Computed values

| Compound | Symmetry | Case | Functional | Remark | Top optical phonon [cm⁻¹] |
|---|---|---|---|---|---|
| BaHgSn | #187 | - | DFT-r2SCAN | without LO-TO splitting | 139 |
| MnCuGa | #194 | - | DFT-PBEsol | without LO-TO splitting | 271 |
| Cs2KCo3Se6 | #12 | (100) biaxial strain, ε_∥ = +2.4%, ε_⊥ = 0 | MACE-MPA-0 (machine-learned potential) | without LO-TO splitting | 223 |
| TiPtCuZn | #119 | - | DFT-PBEsol | without LO-TO splitting | 239 |
| RaAuSeF | #129 | (110) biaxial strain, ε_∥ = -1.5%, ε_⊥ = 0 | DFT-r2SCAN | without LO-TO splitting | 257 |
| Sn2CSi | #187 | - | DFT-HSE06 | without LO-TO splitting | 584 |
| Pd3Au | I4/mmm | - | SevenNet-0 (machine-learned potential) | without LO-TO splitting | 157 |
| Ac2O3 | #164 | - | PET-OMat-S+D3(BJ) (machine-learned potential) | without LO-TO splitting | 431 |